DFT results

ωB97X-D3(BJ) run on reactant complex of the gas-phase reaction Hf(CH3)2Cp2 + SiF(OH)(OSiH3)2 → Hf(OSiF(OSiH3)2)(CH3)2Cp + CpH, singlet; second reactant: a molecular model of a silanol beside a fluoride; surface modeled: silica finished: length of the Hf–C bond that is cleaved in the reaction = 2.49 angstrom, Hf-C Mayer bond order (bond broken by the reaction) = 1.78, length of the H–O bond that is cleaved in the reaction = 0.97 angstrom, H-O Mayer bond order (bond broken by the reaction) = 0.88, d(Hf–O) for the bond formed by the reaction = 4.03 angstrom, Mayer bond order for the hafnium–oxygen bond established in the course of the reaction = 0.00
harmonic transition-state theory on RPBE//rev-vdW-DF2 run on dissociation of adsorbed SiH2Cl into adsorbed SiHCl and H on W(110) finished: log10 of the reverse rate constant in s⁻¹ at 300 °C, per site at unit coverages = 8.7
HSE06 run on wurtzite GaN (P63mc), In on Ga's site, with the pure elements as reservoirs (remark: not checked against measurements) finished: formation energy ΔEf with the Fermi level at the center of the bandgap = 1.67 eV, thermodynamically stable charge state at EF = E_VBM + Eg/2 = 0.00 e, formation energy at the VBM for charge state 0 = 1.67 eV
RPBE ΔSCF on r2SCAN+rVV10 geometries run on uncovered (110) face of molybdenum, N atom (in C2H6N; bonded to 2 C, and to 2 Mo of the surface) of the adsorbed product of the step SiMe3(NMe2) → SiMe3* + NMe2*, areal coverage of 0.89 per square nanometer (remark: its lab check passed, but had no case like this; the product may have lower forms) finished: N 1s core-level binding energy (CLBE, Fermi-level reference, aligned to one measured peak) = 398.49 eV
RPBE on rescaled PBEsol geometries run on Co (Fm-3m), free-standing 0.69 nm thick (100) film, 4 atomic layers (remark: this method missed its lab check on elements' work functions) finished: work function Φ = 4.31 eV
transition-state theory on HSE06-D3(BJ)//r2SCAN+rVV10 run on amorphous SiO2 with 4.1 OH per nm², MoCl5 adsorbed on a full inhibitor layer of benzotriazole (bound by benzotriazole + OH* → C6H4N3* + H2O; 2.1 per nm²), 1.45 nm² cell, gas at 10 Pa (remark: not checked against measurements; one patch of a glass that a learned potential made; the slab has a lower form; with estimated vibrations) finished: common logarithm of the fraction of sites occupied by the intact molecule at equilibrium at 400 °C, disregarding reactions = -5.8
HSE06 run on AlN, B_Al-Vac_Al complex, charge -2, spin 1/2, about C1 symmetry, nucleus: N with 1 B at 1.68 Å and 3 Al at 1.92 to 1.94 Å, 2.5 Å from the atom with the most spin finished: ¹⁴N HFC principal value Aii (lowest in magnitude) = 12.7 MHz, intermediate-magnitude principal value of the ¹⁴N hyperfine tensor = 12.8 MHz, ¹⁴N HFC tensor principal value of greatest magnitude = 24.8 MHz, core-polarization correction to the ¹⁴N Fermi-contact hyperfine coupling = -3.69 MHz
scalar-relativistic LDA run on an isolated pair of neutral C and Sr atoms, lowest electronic state found, head-on collision, by centre-of-mass energy (remark: not checked against measurements) finished: closest-approach distance at 1000 eV = 0.3922 angstrom, closest-approach distance at 3000 eV = 0.245 angstrom